Relaxed structures from a DFT study of OH on Se's site in free-standing monolayer SnSe (puckered)

They can include metastable forms and reference structures, such as a clean host or a free molecule. Learned potentials proposed many of the starting structures, and made any amorphous part.

A slab (HOSe49Sn50, net moment 1 μB), relaxed in HSE06:
101
Lattice="20.9809 0 0 0 22.5508 0 0 0 19" pbc="T T F"
Sn 16.733 0.001 7.939
Sn 20.846 0.025 7.893
Sn 0.014 18.037 8.032
Sn 16.773 18.044 8.012
Sn 8.366 0.043 8.105
Sn 12.559 0.047 8.052
Sn 4.157 0.092 8.143
Se 18.897 2.704 8.139
Sn 0.063 4.533 8.08
Sn 4.185 4.533 8.149
Sn 8.38 4.55 8.114
Sn 12.585 4.546 8.074
Sn 16.784 4.574 8.054
Sn 0.017 9.05 8.094
Sn 12.59 9.039 8.105
Sn 16.802 9.039 8.086
Sn 4.215 9.058 8.108
Sn 8.406 9.051 8.106
Sn 16.776 13.544 8.066
Sn 0.006 13.551 8.079
Sn 4.21 13.558 8.103
Sn 8.396 13.567 8.11
Sn 12.589 13.57 8.093
Sn 4.176 18.105 8.118
Sn 8.374 18.107 8.109
Sn 12.569 18.067 8.065
Se 18.835 20.645 8.081
Se 14.695 2.673 8.213
Se 18.886 16.188 8.235
Se 14.658 20.702 8.202
Se 6.288 2.666 8.326
Se 10.485 2.672 8.277
Se 2.118 7.192 8.303
Se 6.306 7.18 8.297
Se 10.5 7.158 8.296
Se 14.696 7.168 8.291
Se 18.901 7.169 8.278
Se 2.11 11.688 8.289
Se 6.312 11.683 8.306
Se 10.484 11.698 8.299
Se 14.675 11.682 8.276
Se 18.884 11.683 8.272
Se 2.121 16.178 8.272
Se 6.256 16.247 8.312
Se 10.463 16.213 8.285
Se 14.667 16.184 8.26
Se 6.261 20.73 8.316
Se 10.473 20.715 8.271
Se 2.009 20.819 8.336
Se 2.102 2.627 8.439
O 20.399 0.347 9.987
H 0.239 0.478 10.498
Se 16.818 0.385 10.6
Se 12.612 0.417 10.715
Sn 19.08 2.034 10.723
Se 0.015 4.921 10.74
Se 12.618 4.891 10.746
Se 16.827 4.868 10.727
Se 16.786 9.431 10.748
Se 16.781 13.945 10.727
Se 20.973 13.946 10.742
Se 20.973 18.431 10.688
Se 12.602 18.47 10.726
Se 16.811 18.485 10.672
Se 4.231 0.406 10.82
Se 8.403 0.412 10.77
Se 4.193 4.917 10.809
Se 8.402 4.92 10.777
Se 0 9.437 10.758
Se 4.205 9.44 10.775
Se 8.409 9.42 10.773
Se 12.594 9.429 10.767
Se 4.2 13.941 10.769
Se 8.381 13.976 10.774
Se 12.585 13.959 10.758
Se 4.128 18.518 10.794
Se 8.388 18.474 10.773
Sn 18.877 20.345 10.771
Sn 10.511 2.29 10.94
Sn 14.732 2.292 10.871
Sn 18.908 6.768 10.943
Sn 14.694 11.303 10.942
Sn 18.881 11.305 10.94
Sn 2.088 15.815 10.939
Sn 10.487 15.843 10.95
Sn 14.682 15.815 10.925
Sn 18.878 15.821 10.907
Sn 10.498 20.344 10.937
Sn 14.693 20.35 10.873
Sn 6.303 2.288 10.995
Sn 14.735 6.746 10.952
Sn 2.095 6.795 10.969
Sn 6.291 6.8 10.965
Sn 10.51 6.776 10.959
Sn 2.101 11.307 10.955
Sn 6.307 11.299 10.97
Sn 10.499 11.293 10.962
Sn 6.284 15.823 10.971
Sn 2.055 20.334 10.973
Sn 6.293 20.366 10.976
Sn 2.174 2.267 11.107

A slab (HOSe49Sn50, charge -1), relaxed in r2SCAN+rVV10:
101
Lattice="20.8404 0 0 0 22.4615 0 0 0 19" pbc="T T F"
Sn 0 4.603 7.8
Sn 4.215 4.564 7.943
Sn 16.627 4.565 7.949
Sn 0.002 0.186 7.996
Se 2.109 2.749 8.042
Se 18.733 2.751 8.043
Sn 8.332 4.491 8
Sn 12.512 4.49 8.002
Sn 8.357 9.035 7.994
Sn 12.484 9.035 7.996
Sn 0 9.076 7.959
Sn 4.197 9.057 7.967
Sn 16.643 9.057 7.971
Sn 4.18 13.542 8.014
Sn 8.343 13.529 8
Sn 12.5 13.531 8.002
Sn 16.662 13.542 8.016
Sn 0 13.561 8.045
Sn 8.338 18.023 8.041
Sn 12.507 18.022 8.041
Sn 8.305 0.019 8.061
Sn 12.538 0.018 8.063
Sn 4.163 18.014 8.111
Sn 16.683 18.02 8.115
Sn 4.107 22.431 8.056
Sn 16.739 22.429 8.062
Se 6.234 2.636 8.246
Se 14.609 2.634 8.243
Se 10.421 7.147 8.23
Se 2.094 7.205 8.168
Se 6.26 7.172 8.236
Se 14.582 7.172 8.236
Se 18.747 7.205 8.168
Se 10.422 11.63 8.219
Se 2.09 11.674 8.245
Se 6.253 11.662 8.236
Se 14.591 11.664 8.238
Se 18.751 11.673 8.246
Se 6.263 16.136 8.243
Se 14.582 16.14 8.244
Sn 0.003 18.036 8.157
Se 10.421 2.635 8.264
Se 2.072 16.134 8.346
Se 18.774 16.138 8.347
Se 10.421 16.162 8.27
Se 6.219 20.61 8.32
Se 10.42 20.637 8.3
Se 14.624 20.608 8.322
Se 1.95 20.712 8.541
Se 18.898 20.71 8.547
O 0.001 1.054 9.922
Se 0.002 4.948 10.479
Sn 1.727 2.156 10.644
Sn 19.124 2.157 10.644
Se 4.139 4.898 10.611
Se 16.702 4.897 10.617
Se 0.001 9.419 10.628
Se 4.173 9.405 10.633
Se 8.346 9.409 10.65
Se 16.668 9.406 10.637
Se 8.344 13.881 10.648
Se 12.501 13.883 10.65
Se 8.311 0.43 10.709
Se 12.531 0.428 10.71
Se 4.069 0.462 10.672
Se 16.775 0.459 10.676
Se 8.328 4.909 10.651
Se 12.513 4.908 10.654
Se 12.497 9.409 10.652
Se 0.003 13.869 10.714
Se 4.201 13.881 10.679
Se 16.646 13.884 10.68
Se 8.336 18.39 10.708
Se 12.504 18.389 10.708
Sn 2.09 6.788 10.823
Sn 18.753 6.786 10.823
Se 4.218 18.267 10.752
Se 16.624 18.268 10.756
Sn 6.164 2.284 10.916
Sn 10.422 2.264 10.936
Sn 14.682 2.281 10.914
Sn 6.228 6.761 10.895
Sn 10.421 6.77 10.894
Sn 14.613 6.761 10.895
Sn 2.089 11.276 10.902
Sn 6.268 11.276 10.9
Sn 10.421 11.312 10.892
Sn 14.572 11.277 10.902
Sn 18.752 11.276 10.903
Sn 10.423 15.722 10.93
Sn 6.219 15.84 10.923
Sn 14.63 15.847 10.925
Se 0.005 18.232 10.856
Sn 2.119 15.724 11.001
Sn 18.729 15.725 11.001
Sn 6.185 20.188 10.984
Sn 14.657 20.188 10.986
Sn 10.421 20.261 10.96
Sn 1.79 20.324 11.194
Sn 19.071 20.332 11.2
H 0.008 21.222 11.198

A slab (HOSe49Sn50, charge -1), relaxed in r2SCAN+rVV10:
101
Lattice="20.8404 0 0 0 22.4615 0 0 0 19" pbc="T T F"
Sn 0.008 17.912 7.826
Se 2.152 20.517 7.934
Se 18.707 20.513 7.946
Sn 4.165 0.083 8.037
Sn 16.695 0.079 8.05
Sn 0.007 13.502 7.977
Sn 4.197 13.506 7.995
Sn 8.348 13.497 8.023
Sn 12.51 13.505 8.028
Sn 16.659 13.512 8.002
Sn 4.213 17.991 8.003
Sn 8.358 18.001 8.012
Sn 12.498 17.999 8.017
Sn 16.644 17.992 8.014
Sn 8.328 0.067 8.098
Sn 12.533 0.063 8.102
Sn 0.006 4.519 8.114
Sn 4.113 4.519 8.144
Sn 8.329 4.534 8.142
Sn 12.533 4.532 8.147
Sn 0.005 9.039 8.07
Sn 4.19 9.02 8.067
Sn 8.365 9.024 8.084
Sn 12.5 9.022 8.087
Sn 16.666 9.025 8.073
Sn 16.746 4.511 8.151
Se 2.117 16.1 8.157
Se 6.322 16.092 8.212
Se 14.532 16.089 8.217
Se 18.743 16.101 8.162
Sn 0.008 22.233 8.21
Se 6.262 7.142 8.337
Se 14.598 7.142 8.344
Se 2.106 11.639 8.251
Se 6.261 11.628 8.278
Se 10.427 11.583 8.259
Se 14.595 11.635 8.285
Se 18.75 11.641 8.256
Se 10.427 16.146 8.261
Se 6.232 20.676 8.294
Se 10.429 20.676 8.303
Se 14.629 20.671 8.302
Se 6.221 2.673 8.366
Se 10.431 2.673 8.369
Se 14.639 2.667 8.373
Se 10.432 7.132 8.359
Se 2.088 7.177 8.351
Se 18.763 7.18 8.355
Se 2.033 2.659 8.482
Se 18.825 2.654 8.486
Se 0.013 18.333 10.472
Se 0.011 13.902 10.621
Se 4.175 13.934 10.648
Sn 1.739 20.496 10.568
Sn 19.168 20.529 10.573
Se 4.029 0.398 10.712
Se 16.832 0.396 10.724
Se 4.176 9.438 10.722
Se 8.344 9.429 10.737
Se 12.515 9.432 10.74
Se 16.68 9.444 10.728
Se 0.008 9.463 10.723
Se 8.347 13.875 10.668
Se 12.5 13.874 10.672
Se 16.686 13.939 10.655
Se 4.203 18.273 10.652
Se 16.645 18.256 10.663
Se 8.338 18.393 10.673
Se 12.514 18.391 10.677
Se 8.319 0.416 10.764
Se 12.538 0.412 10.768
H 0.013 0.553 10.766
Se 8.335 4.906 10.802
Se 12.525 4.906 10.806
Se 0.007 4.984 10.785
Se 4.18 4.974 10.796
Se 16.679 4.972 10.803
Sn 2.101 15.805 10.838
Sn 18.761 15.809 10.843
Sn 2.097 11.335 10.924
Sn 6.284 11.306 10.949
Sn 18.762 11.337 10.928
Sn 10.432 11.357 10.936
Sn 10.427 15.707 10.93
Sn 6.199 15.886 10.892
Sn 14.665 15.897 10.9
Sn 6.176 20.18 10.946
Sn 6.157 2.21 11.011
Sn 14.701 2.204 11.019
Sn 10.429 2.263 11.025
Sn 6.28 6.823 11.003
Sn 10.429 6.764 11.025
Sn 14.58 6.82 11.01
Sn 2.121 6.859 11.017
Sn 18.735 6.859 11.021
Sn 14.573 11.313 10.956
Sn 10.427 20.249 10.955
Sn 14.683 20.174 10.954
O 0.014 1.446 11.174
Sn 1.98 2.445 11.165
Sn 18.886 2.442 11.169

A slab (HOSe49Sn50, charge -1), relaxed in r2SCAN+rVV10:
101
Lattice="20.8404 0 0 0 22.4615 0 0 0 19" pbc="T T F"
Sn 0.001 4.573 7.813
Sn -0.001 9.054 7.944
Sn 8.323 4.481 8.029
Sn 12.519 4.48 8.028
Sn 16.649 4.543 7.957
Sn 4.193 4.55 7.962
Sn 4.208 9.042 7.967
Sn 8.382 9.028 7.986
Sn 12.464 9.023 7.983
Sn 16.633 9.04 7.964
Sn -0.001 13.54 7.987
Sn 4.186 13.531 7.985
Sn 8.342 13.532 8.006
Sn 12.501 13.535 8.006
Sn 16.655 13.53 7.984
Sn -0.001 18.006 8.028
Sn 4.165 18.016 8.048
Sn 16.675 18.017 8.047
Sn 4.124 22.449 8.04
Sn 16.719 22.452 8.042
Sn 8.314 0.031 8.068
Sn 12.526 0.031 8.068
Se 2.085 2.728 8.128
Se 18.76 2.723 8.123
Sn 8.336 18.022 8.055
Sn 12.503 18.024 8.056
Se 2.092 7.183 8.179
Se 6.287 7.174 8.232
Se 14.557 7.17 8.231
Se 18.749 7.184 8.176
Se 6.258 11.642 8.228
Se 14.583 11.644 8.23
Se 2.096 11.662 8.211
Se 10.422 11.652 8.235
Se 18.746 11.662 8.211
Se 6.279 16.129 8.249
Se 14.562 16.131 8.246
Se 6.223 2.634 8.276
Se 10.42 2.624 8.289
Se 14.616 2.631 8.275
Se 10.421 7.115 8.263
Se 2.088 16.121 8.252
Se 10.42 16.148 8.286
Se 18.753 16.121 8.253
Se 2.088 20.578 8.338
Se 6.236 20.616 8.304
Se 10.419 20.644 8.31
Se 14.605 20.615 8.301
Se 18.756 20.581 8.336
Sn 0.004 0.067 8.555
Se -0.002 4.936 10.497
Se 4.163 4.936 10.624
Se 16.682 4.929 10.619
Se 0 9.424 10.606
Se 4.162 9.394 10.632
Se 8.35 9.414 10.644
Se 12.495 9.412 10.64
Se 16.679 9.396 10.629
Se 4.179 13.882 10.647
Se 16.661 13.883 10.645
O 0.002 21.614 10.612
Se 3.998 0.443 10.669
Se 8.294 0.422 10.723
Se 12.544 0.42 10.724
Se 16.844 0.445 10.672
Sn 19.106 2.367 10.745
Se 8.328 4.889 10.682
Se 12.514 4.887 10.681
Se 0 13.875 10.651
Se 8.336 13.87 10.665
Se 12.505 13.874 10.666
Se 0.001 18.277 10.7
Se 4.201 18.271 10.704
Se 16.641 18.273 10.703
Se 8.329 18.397 10.721
Se 12.511 18.397 10.722
Sn 1.75 2.37 10.752
Sn 2.116 6.816 10.835
Sn 18.724 6.813 10.831
Sn 6.111 2.241 10.938
Sn 14.726 2.238 10.937
Sn 10.422 6.741 10.926
Sn 6.257 6.779 10.896
Sn 14.588 6.773 10.895
Sn 2.086 11.286 10.871
Sn 6.271 11.269 10.89
Sn 10.424 11.302 10.903
Sn 14.572 11.27 10.89
Sn 18.754 11.287 10.872
Sn 10.42 15.717 10.94
Sn 2.092 15.754 10.916
Sn 6.221 15.798 10.916
Sn 14.62 15.803 10.914
Sn 18.744 15.755 10.917
Sn 10.419 2.257 10.955
Sn 6.188 20.213 10.961
Sn 14.651 20.216 10.959
Sn 1.982 20.256 11.002
Sn 10.42 20.264 10.969
Sn 18.856 20.261 11.001
H 0.002 22.395 11.187

A slab (HOSe49Sn50, charge -1), relaxed in HSE06:
101
Lattice="20.9809 0 0 0 22.5508 0 0 0 19" pbc="T T F"
Sn -0.001 4.617 7.808
Sn 0 0.196 8.006
Se 2.123 2.758 7.995
Se 18.858 2.757 7.997
Sn 8.388 4.494 8.021
Sn 12.593 4.494 8.022
Sn 4.244 4.574 7.956
Sn 16.736 4.574 7.958
Sn 0 9.103 7.966
Sn 4.229 9.082 7.978
Sn 8.416 9.058 8.006
Sn 12.566 9.058 8.007
Sn 16.752 9.083 7.979
Sn 4.211 13.584 8.032
Sn 8.402 13.565 8.016
Sn 12.582 13.567 8.018
Sn 16.772 13.586 8.034
Sn 8.358 0.007 8.09
Sn 12.625 0.007 8.091
Se 2.108 7.225 8.108
Se 18.873 7.226 8.108
Sn 0.001 13.604 8.06
Sn 4.202 18.071 8.138
Sn 8.398 18.083 8.069
Sn 12.587 18.084 8.069
Sn 16.784 18.076 8.143
Sn 4.129 22.507 8.086
Sn 16.854 22.51 8.089
Se 6.275 2.634 8.203
Se 10.49 2.625 8.223
Se 14.706 2.634 8.203
Se 6.305 7.187 8.179
Se 10.491 7.161 8.181
Se 14.677 7.186 8.18
Se 2.107 11.709 8.189
Se 6.294 11.694 8.18
Se 10.492 11.655 8.16
Se 14.689 11.695 8.182
Se 18.875 11.709 8.189
Se 6.311 16.187 8.199
Se 10.492 16.211 8.226
Se 14.674 16.189 8.2
Sn 0.002 18.083 8.173
Se 2.087 16.182 8.294
Se 18.896 16.183 8.296
Se 6.256 20.675 8.284
Se 10.49 20.707 8.258
Se 14.725 20.676 8.287
Se 1.953 20.782 8.509
Se 19.03 20.783 8.512
O 0.001 1.079 9.921
Se 0 4.963 10.487
Sn 1.735 2.188 10.601
Sn 19.246 2.188 10.603
Se 4.17 4.92 10.619
Se 16.811 4.918 10.623
Se 0.001 9.444 10.634
Se 4.201 9.425 10.643
Se 16.782 9.425 10.645
Se 8.364 0.418 10.735
Se 12.615 0.418 10.737
Se 4.088 0.459 10.694
Se 16.893 0.459 10.697
Se 8.385 4.917 10.67
Se 12.596 4.916 10.672
Se 8.4 9.43 10.662
Se 12.583 9.43 10.663
Se 0.002 13.901 10.73
Se 4.229 13.921 10.698
Se 8.406 13.903 10.664
Se 12.577 13.904 10.666
Se 16.755 13.922 10.699
Se 8.396 18.449 10.734
Se 12.585 18.449 10.735
Sn 2.107 6.815 10.762
Sn 6.276 6.786 10.839
Sn 10.49 6.785 10.845
Sn 14.704 6.785 10.84
Sn 18.873 6.815 10.763
Sn 2.103 11.309 10.844
Sn 6.315 11.304 10.843
Sn 10.491 11.35 10.835
Sn 14.668 11.304 10.845
Sn 18.88 11.309 10.844
Se 4.269 18.3 10.778
Se 16.713 18.299 10.784
Sn 6.196 2.28 10.873
Sn 10.49 2.262 10.894
Sn 14.785 2.28 10.874
Sn 2.136 15.767 10.947
Sn 10.492 15.751 10.884
Sn 18.85 15.766 10.948
Sn 6.261 15.893 10.878
Sn 14.724 15.895 10.879
Se 0.003 18.279 10.873
Sn 6.231 20.246 10.947
Sn 14.75 20.246 10.949
Sn 10.491 20.338 10.917
Sn 1.782 20.379 11.159
Sn 19.206 20.379 11.161
H 0.002 21.281 11.192

A slab (HOSe49Sn50, charge -1), relaxed in HSE06:
101
Lattice="20.9809 0 0 0 22.5508 0 0 0 19" pbc="T T F"
Sn 0.001 17.975 7.837
Se 2.149 20.583 7.903
Se 18.834 20.582 7.905
Sn 0.001 13.546 7.993
Sn 8.399 13.537 8.036
Sn 12.584 13.537 8.036
Sn 4.218 13.552 8.013
Sn 16.765 13.553 8.014
Sn 4.237 18.045 8.025
Sn 16.746 18.045 8.026
Sn 8.411 18.056 8.03
Sn 12.572 18.055 8.03
Sn 12.611 0.049 8.114
Sn 4.184 0.066 8.06
Sn 8.373 0.05 8.113
Sn 16.8 0.065 8.062
Sn 0.001 4.541 8.123
Sn 8.375 4.533 8.15
Sn 4.216 9.047 8.078
Sn 8.411 9.045 8.092
Sn 12.572 9.045 8.092
Sn 16.767 9.048 8.079
Sn 0.001 9.066 8.079
Se 2.121 16.151 8.109
Se 18.862 16.15 8.11
Sn 4.136 4.527 8.156
Sn 12.609 4.533 8.15
Sn 16.847 4.527 8.156
Se 10.491 11.609 8.197
Se 2.114 11.674 8.197
Se 6.294 11.662 8.221
Se 14.689 11.663 8.221
Se 18.869 11.674 8.197
Se 6.36 16.142 8.163
Se 14.622 16.14 8.163
Se 10.491 16.19 8.208
Sn 0 22.286 8.192
Se 6.251 2.665 8.314
Se 10.492 2.666 8.313
Se 14.732 2.664 8.314
Se 10.492 7.145 8.297
Se 2.099 7.196 8.29
Se 6.296 7.155 8.282
Se 14.687 7.156 8.283
Se 18.883 7.196 8.291
Se 6.263 20.739 8.251
Se 10.492 20.745 8.251
Se 14.721 20.738 8.253
Se 2.039 2.668 8.435
Se 18.943 2.668 8.435
Se 0.002 18.391 10.486
Sn 1.714 20.567 10.534
Sn 19.28 20.574 10.536
Se 0.002 13.937 10.638
Se 4.049 0.39 10.727
Se 16.935 0.39 10.729
Se 0.001 9.488 10.732
Se 4.198 9.462 10.733
Se 8.39 9.452 10.742
Se 12.593 9.453 10.743
Se 16.785 9.463 10.734
Se 8.408 13.898 10.679
Se 12.572 13.896 10.679
Se 4.192 13.978 10.666
Se 16.792 13.978 10.667
Se 4.255 18.299 10.674
Se 16.726 18.294 10.676
Se 8.393 18.448 10.69
Se 12.589 18.447 10.69
Se 8.368 0.401 10.776
Se 12.616 0.401 10.777
H 0.002 0.559 10.796
Se 8.385 4.913 10.806
Se 12.598 4.914 10.806
Se 0.001 5.004 10.793
Se 4.202 4.986 10.808
Se 16.781 4.986 10.808
Sn 2.109 15.849 10.788
Sn 18.876 15.85 10.788
Sn 6.227 15.946 10.845
Sn 14.758 15.948 10.846
Sn 6.318 6.839 10.947
Sn 14.666 6.839 10.948
Sn 6.325 11.337 10.891
Sn 14.659 11.338 10.891
Sn 2.104 11.366 10.868
Sn 10.492 11.395 10.875
Sn 18.88 11.367 10.868
Sn 10.492 15.738 10.876
Sn 6.218 20.239 10.904
Sn 14.766 20.237 10.905
Sn 10.492 20.32 10.902
Sn 6.189 2.203 10.96
Sn 14.794 2.203 10.961
Sn 10.492 2.259 10.969
Sn 10.492 6.778 10.963
Sn 2.136 6.883 10.955
Sn 18.848 6.883 10.956
Sn 1.976 2.46 11.116
Sn 19.006 2.459 11.116
O 0 1.463 11.163

A slab (HOSe49Sn50, charge -2, net moment 1 μB), relaxed in r2SCAN+rVV10:
101
Lattice="20.8404 0 0 0 22.4615 0 0 0 19" pbc="T T F"
Sn 0.005 4.621 7.651
Sn 4.195 4.584 7.749
Sn 8.316 4.488 7.817
Sn 12.533 4.481 7.817
Sn 16.644 4.594 7.752
Sn 0 9.087 7.818
Sn 4.202 9.072 7.822
Sn 8.37 9.076 7.819
Sn 12.473 9.083 7.824
Sn 16.637 9.087 7.823
Sn 8.313 0.018 7.907
Sn 12.531 0.017 7.907
Se 2.099 2.779 7.922
Se 18.736 2.796 7.905
Sn 0.002 13.577 7.928
Sn 4.183 13.575 7.914
Sn 8.33 13.552 7.905
Sn 12.506 13.58 7.909
Sn 16.657 13.589 7.914
Sn 16.772 22.337 7.927
Sn 4.08 22.369 7.931
Se 2.09 7.219 8.021
Se 6.276 7.207 8.045
Se 10.428 7.175 8.046
Se 18.743 7.227 8.017
Sn 0.009 18.041 8
Sn 8.318 17.991 7.957
Sn 12.509 17.959 7.951
Sn 4.099 18.096 8.014
Sn 16.751 18.097 8.001
Se 6.233 2.645 8.064
Se 10.423 2.632 8.082
Se 14.619 2.637 8.06
Se 14.56 7.22 8.053
Se 2.09 11.696 8.117
Se 6.241 11.672 8.119
Se 10.403 11.657 8.102
Se 14.594 11.694 8.115
Se 18.751 11.701 8.118
Se 2.091 16.132 8.221
Se 6.267 16.13 8.182
Se 10.404 16.118 8.206
Se 14.527 16.077 8.181
Se 18.766 16.137 8.214
Se 6.25 20.588 8.184
Se 10.42 20.64 8.162
Se 14.589 20.584 8.181
Se 18.684 20.389 8.326
Se 2.107 20.485 8.326
Sn 0.021 0.335 8.752
Se 20.835 4.929 10.327
Se 4.175 4.933 10.406
Se 16.668 4.938 10.415
Se 4.104 0.442 10.54
Se 16.76 0.434 10.534
Se 8.314 0.451 10.55
Sn 1.827 2.201 10.539
Sn 19.004 2.237 10.517
Se 8.339 4.919 10.461
Se 12.513 4.912 10.461
Se -0.001 9.419 10.484
Se 4.165 9.394 10.488
Se 8.341 9.396 10.478
Se 12.496 9.42 10.484
Se 16.668 9.408 10.488
Se 12.532 0.447 10.55
Se 8.334 13.835 10.57
Se 12.461 13.808 10.574
Se 0.003 13.872 10.597
Se 4.189 13.875 10.582
Se 16.658 13.885 10.583
Se 8.347 18.403 10.616
Se 12.478 18.393 10.609
Sn 6.159 2.294 10.735
Sn 14.693 2.279 10.728
Sn 2.09 6.761 10.669
Sn 6.244 6.787 10.703
Sn 10.424 6.782 10.7
Sn 14.598 6.788 10.708
Sn 18.754 6.773 10.666
Se 0.013 18.242 10.688
Se 16.544 18.186 10.668
Se 4.242 18.254 10.681
O 20.779 21.51 10.684
Sn 10.425 2.297 10.752
Sn 6.277 11.248 10.77
Sn 2.091 11.268 10.765
Sn 10.422 11.323 10.762
Sn 14.564 11.278 10.767
Sn 18.748 11.274 10.765
Sn 6.227 15.803 10.834
Sn 14.613 15.815 10.835
Sn 6.217 20.221 10.849
Sn 14.615 20.191 10.843
Sn 10.418 20.283 10.821
Sn 2.105 15.739 10.872
Sn 10.413 15.664 10.856
Sn 18.743 15.744 10.866
Sn 1.985 20.23 10.965
Sn 18.86 20.206 10.971
H 20.786 22.212 11.349

A slab (HOSe49Sn50, charge -2, net moment 1 μB), relaxed in r2SCAN+rVV10:
101
Lattice="20.8404 0 0 0 22.4615 0 0 0 19" pbc="T T F"
Sn 20.838 4.614 7.61
Sn 4.189 4.565 7.724
Sn 16.644 4.568 7.723
Sn 8.342 9.056 7.742
Sn 12.492 9.057 7.742
Se 2.082 2.737 7.829
Se 18.752 2.739 7.827
Sn 8.316 4.469 7.754
Sn 12.519 4.47 7.753
Sn 4.185 9.072 7.757
Sn 16.649 9.074 7.757
Sn 20.838 9.089 7.775
Sn 8.328 13.541 7.812
Sn 12.507 13.541 7.812
Sn 8.283 0.005 7.898
Sn 12.554 0.005 7.899
Se 10.417 7.176 7.948
Sn 4.157 13.6 7.886
Sn 16.679 13.6 7.887
Sn 20.837 13.603 7.921
Sn 8.325 18.008 7.912
Sn 12.512 18.009 7.912
Se 6.228 2.627 8.023
Se 10.418 2.614 8.036
Se 14.606 2.628 8.022
Se 2.085 7.211 7.958
Se 6.245 7.182 7.977
Se 14.589 7.183 7.977
Se 18.75 7.212 7.957
Se 10.418 11.63 7.972
Se 6.225 11.691 8.035
Se 14.61 11.691 8.035
Sn 4.111 18.051 8.038
Sn 16.726 18.051 8.04
Sn 4.036 22.36 7.967
Sn 16.801 22.362 7.967
Se 2.08 11.704 8.079
Se 18.756 11.704 8.079
Se 6.26 16.13 8.112
Se 14.577 16.132 8.111
Se 10.419 16.151 8.123
Sn 20.838 18.136 8.127
Se 10.418 20.637 8.133
Sn 0.002 0.293 8.184
Se 6.207 20.586 8.199
Se 14.63 20.585 8.2
Se 2.058 16.15 8.256
Se 18.778 16.15 8.256
Se 1.984 20.584 8.523
Se 18.855 20.589 8.525
Se 20.838 4.913 10.281
Sn 1.763 2.009 10.39
Sn 19.071 2.013 10.389
Se 4.153 4.899 10.38
Se 8.334 4.931 10.391
Se 12.5 4.932 10.391
Se 16.681 4.9 10.379
Se 4.174 9.399 10.42
Se 8.339 9.399 10.395
Se 12.495 9.398 10.395
Se 16.661 9.399 10.42
Se 20.838 9.41 10.443
Se 8.316 0.45 10.535
Se 12.521 0.451 10.535
Se 8.358 13.815 10.463
Se 12.478 13.815 10.463
Se 4.127 0.485 10.567
Se 16.708 0.489 10.566
Sn 2.063 6.747 10.609
Sn 18.772 6.748 10.608
Sn 6.22 6.775 10.638
Sn 10.417 6.814 10.61
Sn 14.614 6.776 10.638
Sn 10.417 11.329 10.645
Se 4.198 13.875 10.557
Se 16.638 13.875 10.558
Se 20.838 13.857 10.598
Se 8.36 18.387 10.577
Se 12.476 18.387 10.577
Sn 6.193 2.337 10.705
Sn 10.418 2.298 10.713
Sn 14.643 2.34 10.703
Sn 2.092 11.261 10.722
Sn 6.274 11.266 10.689
Sn 14.56 11.265 10.689
Sn 18.743 11.26 10.722
Se 4.289 18.181 10.685
Se 16.548 18.181 10.688
Sn 10.418 15.653 10.769
Sn 6.217 15.833 10.785
Sn 14.618 15.832 10.784
Se -0.002 18.244 10.831
Sn 10.418 20.287 10.791
Sn 2.102 15.724 10.896
Sn 18.733 15.725 10.896
Sn 6.214 20.167 10.858
Sn 14.623 20.165 10.859
H -0.001 22.274 10.896
Sn 1.886 20.301 11.202
Sn 18.953 20.303 11.203
O 0 21.429 11.39

A slab (HOSe49Sn50, charge -2, net moment 1 μB), relaxed in HSE06:
101
Lattice="20.9809 0 0 0 22.5508 0 0 0 19" pbc="T T F"
Sn 16.742 4.625 7.442
Se 18.82 2.848 7.485
Sn 8.372 4.493 7.547
Sn 12.623 4.471 7.525
Sn 0.038 4.6 7.455
Sn 4.194 4.562 7.524
Sn 8.42 9.094 7.539
Sn 0.002 9.102 7.572
Sn 4.226 9.072 7.566
Sn 12.564 9.125 7.552
Sn 16.762 9.128 7.555
Sn 8.382 13.567 7.647
Sn 8.37 0.004 7.673
Se 10.501 2.62 7.748
Se 14.713 2.621 7.724
Se 2.098 7.226 7.71
Se 6.311 7.209 7.7
Se 10.513 7.208 7.686
Se 18.865 7.249 7.685
Se 14.662 7.27 7.701
Sn 0.014 13.625 7.721
Sn 4.21 13.605 7.69
Sn 12.597 13.654 7.656
Sn 16.78 13.655 7.696
Sn 12.59 17.991 7.709
Sn 8.361 18.072 7.73
Sn 16.945 22.366 7.734
Sn 12.636 22.546 7.666
Se 6.292 2.64 7.773
Se 2.125 2.746 7.756
Se 2.105 11.729 7.818
Se 6.275 11.696 7.797
Se 10.44 11.687 7.759
Se 14.7 11.762 7.786
Se 18.891 11.752 7.816
Sn 4.122 18.175 7.834
Sn 16.912 18.181 7.815
Sn 4.075 22.467 7.774
Se 14.589 16.081 7.885
Se 6.271 16.223 7.906
Se 10.45 16.172 7.89
Sn 0.037 18.113 7.873
Se 14.713 20.64 7.895
Se 6.277 20.663 7.914
Se 10.492 20.704 7.86
Se 2.123 16.188 7.985
Se 18.926 16.197 7.967
Se 18.805 20.373 8.214
Se 2.055 20.61 8.165
Sn 0.119 0.376 9.004
Sn 18.984 2.234 10.085
Se 16.786 4.936 10.115
Se 20.952 4.943 10.121
Se 8.417 4.947 10.184
Se 12.607 4.934 10.165
Se 4.214 4.952 10.167
Se 4.196 9.397 10.235
Se 8.394 9.385 10.198
Se 16.771 9.447 10.221
Se 20.976 9.429 10.24
Se 12.585 9.452 10.216
Se 8.402 0.448 10.315
Se 12.614 0.441 10.304
Se 16.822 0.452 10.322
Sn 10.504 6.82 10.339
Sn 14.711 6.807 10.348
Sn 18.884 6.79 10.338
Se 12.49 13.803 10.322
Se 8.371 13.872 10.32
Se 4.258 0.433 10.383
Sn 2.037 2.145 10.421
Sn 6.277 2.333 10.449
Sn 10.515 2.311 10.421
Sn 14.749 2.317 10.398
Sn 2.095 6.764 10.364
Sn 6.291 6.82 10.362
Sn 6.324 11.242 10.446
Sn 10.502 11.349 10.415
Sn 14.664 11.327 10.434
Se 0.019 13.896 10.399
Se 4.237 13.881 10.362
Se 16.777 13.922 10.37
Se 12.546 18.435 10.37
Se 8.41 18.464 10.389
Sn 2.109 11.274 10.46
Sn 18.874 11.298 10.457
Sn 10.479 15.699 10.538
Sn 6.297 15.798 10.543
Sn 14.705 15.86 10.538
Se 16.579 18.161 10.47
Se 4.262 18.365 10.507
Sn 10.492 20.353 10.516
Sn 2.142 15.749 10.623
Sn 18.883 15.77 10.606
Se 0.059 18.287 10.573
Sn 14.688 20.216 10.554
Sn 6.306 20.315 10.578
Sn 2.107 20.235 10.792
O 20.755 21.585 10.78
Sn 18.987 20.189 10.864
H 20.803 22.146 11.558
